With TASK, we obtain for a neutral missing Cs atom in CsFe2S3 (C2/m, #12) (24-atom host supercell) a net spin moment of the cell of 1 μB and a largest spin moment on one atom of 3.066 μB.
With PBEsol, we obtain for a Cu atom occupying a Hg lattice site in CdHgOSe (Pca2_1, #29) (site fraction 1/8) a substitution energy of 0.5 eV.
With MS0, we obtain for Se substituting for Br in Zn2PBr (P-4m2) (1 in 8) a computed widest gap near the Fermi level of 1.984 eV and a computed gap between filled and empty levels of 0.000 eV.
Calculations on the (10-11) facet of LaC8 (P6/mmm, #191) (film 6.3 angstroms in thickness) with MGGAC yield a work function of 1.8 eV.
With HSE06, we obtain for Ti4Ru5Ga (P4/mmm, #123) (remark: doubtful: it includes the strain energy of another functional's geometry) an energy of formation of -1.0 eV per atom.
Calculations on a (010) film of Zr3Pt3ZnAl2 (about 12 Å thick ({10-10} on the underlying hexagonal axes), with Cu for the outermost Pt) with HISS+SOC yield a density of states within about 0.2 eV of the Fermi level of 0.417 states/eV per atom.
Calculations on the (100) facet of In2GeTe6 (C2/c, #15) (film 12.4 angstroms in thickness) with PBEsol yield an electron affinity of 4.5 eV.
With MACE-MPA-0+D3(BJ) (machine-learned potential), we obtain for In3Ga5P4As4 (Cm, #8) a bulk modulus of 72 GPa.
With HSE06+D3(BJ), we obtain for TaSn2S4Se2 (C2/m, #12) a computed band gap of 0.0 eV.
With HSE06, we obtain for chalcopyrite copper aluminum ditelluride a bulk modulus of 54 GPa.
Calculations on a neutral Mg-on-Au antisite (4-fold site) in Sr2MgAu3Al4 (P-4m2) (30-atom cell, from the pure elements) with PBEsol yield a defect formation energy of 1.2 eV.
With LDA, we obtain for a neutral Sn self-interstitial in Cd6SnO8 (Fm-3m, #225) (vs. pure elements, 30 atoms/cell) a defect formation energy of 1.2 eV.
With HSE06, we obtain for a neutral Au-on-Ag antisite (6-fold site) in Ag3AuS2 (C2/c) (24-atom cell) a computed widest gap near the Fermi level of 1.533 eV and a computed gap between filled and empty levels of 1.533 eV.
With TM, we obtain for a neutral missing S atom (site 2 of 2) in Zr2S3 (C2/m, #12) (30-atom supercell, S-rich conditions) (remark: doubtful: it includes the strain energy of another functional's geometry) a defect formation energy of 3.8 eV.
Calculations on the (11-20) facet of Mo2Ru3Ni (P3m1, #156) (film 4.1 angstroms in thickness) with r2SCAN yield a mean distance to the nearest neighbour of 2.468 Å, a distance between the film's outermost nuclei of 2.581 Å and a shortest distance between two atoms of 2.265 Å.
Calculations on CaAgGe2 (Pnma, #62) with HSE06 yield a density of states within about 0.4 eV of the Fermi level of 0.222 states/eV per atom.